First-principles data

crystal, symmetry, functional, mean free path of conduction electrons at 300 K limited by lattice vibrations alone [nm], phonon-limited electrical resistivity at 300 K [μΩ·cm]
CoNi2, Cmcm, "phonons alone in PBEsol, with the spins held in order, at 300 K", 62.1, 2.22